Calculated properties

According to TPSS, the (111) surface of PbF2 in Fm-3m (13.8 Å film) has an ionization energy of 6.58 eV.

According to r²SCAN, AgBiAsI(11-20) in No. 160 (12.5 Å film) (remark: doubtful: the cells may differ in a second way, such as a distortion that only some of them made, so their differences needn't come from the stated change) has an ionization energy of 4.98 eV.

At the GGA-PBEsol level, YScInN3(110) in No. 107 (7.0 Å film) shows an ionization energy of 3.75 eV.

At the PBE+D3 level, a sheet of ordered InTe0.5Se0.5 in No. 160 (3 layers) (remark: doubtful) shows an ionization energy of 4.29 eV.

At the GGA-PBEsol level, the (11-20) surface of HgSnN2 in R3m (7.1 Å film) shows an ionization energy of 5.26 eV.

At the LDA level, B3As2Sb(100) in No. 44 (3.5 Å film) shows an ionization energy of 5.38 eV.

At the HSE03 level, a sheet of Y2Se3 in No. 166 (2 layers) shows an ionization energy of 6.94 eV.

According to PBEsol+D3, ordered Sb2Se1.5Te1.5(010) in No. 12 (8.3 Å film) has an ionization energy of 4.76 eV.

According to PBE+D3, a sheet of alpha-Bi2Se3 (2 layers) has an ionization energy of 5.58 eV.

At the LDA level, a sheet of CdI2-type SnSe2 (4 layers) shows an ionization energy of 5.88 eV.

At the PBE0@PBE level, ordered Si0.5Ge0.5(010) in No. 40 (22.2 Å film, hydrogen-capped) shows an ionization energy of 5.18 eV.

At the PW91 level, a sheet of GeBi2Te4 in No. 166 (2 layers) shows an ionization energy of 4.19 eV.

According to GGA-PBEsol, a V_Zr^{0} center in a sheet of Hf2ZrS6 (36-atom cell) has an ionization energy of 6.38 eV.

According to HSEsol, a sheet of TiAsI in No. 156 (1 layer) (remark: doubtful) has an ionization energy of 6.13 eV.

According to r²SCAN, TiSnO4(100) in No. 119 (7.6 Å film) has an ionization energy of 7.37 eV.

At the PBE+D3 level, a sheet of SnHgSe2 in No. 8 (1 layer) (remark: doubtful) shows an ionization energy of 5.53 eV.

According to PW91, γ-TaNO(100) (18.6 Å film) has an ionization energy of 6.88 eV.

According to GGA-PBE, a sheet of ordered Hf0.5Zr0.5Se2 has an ionization energy of 5.46 eV.

At the LDA level, a sheet of bulk Janus 3R-MoSSe (2 layers) (remark: doubtful) shows an ionization energy of 5.80 eV.

At the LDA level, wurtzite-derived ZnSiN2(010) (12.5 Å film) shows an ionization energy of 6.23 eV.

At the GGA-PBE level, a sheet of WS2 shows an ionization energy of 5.71 eV.

According to r²SCAN, a sheet of PbMnCl2I2 in P2/m (2 layers) has an ionization energy of 6.44 eV.

According to GGA-PBEsol, Ga2AlP3(11-20) in No. 156 (3.9 Å film) has an ionization energy of 5.80 eV.

According to LDA, a sheet of InI in Cmcm (3 layers) has an ionization energy of 4.99 eV.